DFT results

[transition-state theory on ωB97M-V//r2SCAN+rVV10] amorphous SiO2 with 4.1 OH per nm², triethylaluminium adsorbed on a full inhibitor layer of (dimethylamino)trimethylsilane (bound by SiMe3(NMe2) + H* → SiC3H9* + C2H7N; 2.8 per nm²), 1.45 nm² cell, gas at 10 Pa (remark: not checked against measurements; one patch of a glass that a learned potential made; the slab has a lower form; with estimated vibrations): log10(equilibrium coverage) of the molecularly adsorbed species at 250 °C, as a fraction of sites and with reactions neglected = -6.6